orthorhombic CuNiSbS₃ in #19
functional: SOGGA
remark: doubtful: it includes the strain energy of another functional's geometry
E_f: -0.30 eV atom⁻¹

monoclinic Sc₃Au₂Al₄ in #12
functional: BLYP
remark: doubtful: it includes the strain energy of another functional's geometry
E_f: -0.67 eV atom⁻¹

V3Ag2 in I4/mmm
functional: r2SCAN+SOC
remark: doubtful: it includes the strain energy of another functional's geometry
E_f: 0.16 eV atom⁻¹

Bi2Si3O9 in P63/m
functional: SevenNet-0 (machine-learned potential)
E_f: -2.31 eV atom⁻¹

monoclinic Hf₂TiSnTe₈ in #10
functional: rev-vdW-DF2
E_f: -0.59 eV atom⁻¹

monoclinic Rb₂Na₂Pb₄Sb₃As in #8
functional: DFT (r2SCAN)
E_f: -0.39 eV atom⁻¹

orthorhombic TaVIrCo₂ in #65
functional: SCAN+rVV10
remark: doubtful: it includes the strain energy of another functional's geometry
E_f: -0.28 eV atom⁻¹

monoclinic Pt₂AgB in #11
functional: DFT (r2SCAN)
E_f: -0.21 eV atom⁻¹

orthorhombic SrCaPt₂SiGe₅ in #38
functional: LAK
remark: doubtful: it includes the strain energy of another functional's geometry
E_f: -0.53 eV atom⁻¹

monoclinic Pb₂Cd₂Sn₄Te₇S in #8
functional: DFT (LDA)
remark: doubtful: it includes the strain energy of another functional's geometry
E_f: -0.31 eV atom⁻¹

triclinic Li₃Hg₂In₃Se₆S₂ in #1
functional: DFT-PBEsol
E_f: -0.70 eV atom⁻¹

orthorhombic SnGePb₅Si in #16
functional: DFT (r2SCAN)
E_f: 0.26 eV atom⁻¹

orthorhombic Sc₈BiSbTe₆ in #42
functional: DFT-PBEsol
E_f: -1.15 eV atom⁻¹

hexagonal La₃NiSn in #194
functional: DFT (r2SCAN)
E_f: -0.50 eV atom⁻¹

tetragonal Hf₃ZrRh₂ in #123
functional: DFT (r2SCAN)
E_f: -0.61 eV atom⁻¹

monoclinic W₂SnS₅Te in #8, sheet, 1L
functional: r2SCAN+rVV10
E_f: -0.45 eV atom⁻¹

orthorhombic Rh₃Zn₂Al in #65
functional: hybrid DFT (HSE06)
remark: doubtful: it includes the strain energy of another functional's geometry
E_f: -0.87 eV atom⁻¹

tetragonal Ca₂FeO₃Br in #129, sheet, 1L
functional: rVV10
remark: not the ground state
E_f: -2.36 eV atom⁻¹

monoclinic Au₆In₂Bi₃Sb in #6
functional: optB88-vdW
remark: doubtful: it includes the strain energy of another functional's geometry
E_f: -0.01 eV atom⁻¹

orthorhombic CaMnFeC₂ in #43
functional: PET-OMat-S (machine-learned potential)
E_f: -0.18 eV atom⁻¹

tetragonal RhAg₂Zn₅ in #139
functional: hybrid DFT (HSE06)
remark: doubtful: it includes the strain energy of another functional's geometry
E_f: -0.23 eV atom⁻¹

orthorhombic HfMoGe in #62
functional: MACE-MPA-0 (machine-learned potential)
E_f: -0.56 eV atom⁻¹

InGa3 in I4/mmm
functional: DFT (r2SCAN)
E_f: 0.14 eV atom⁻¹

tetragonal SrRuAgP in #129
functional: MACE-MPA-0 (machine-learned potential)
E_f: -0.65 eV atom⁻¹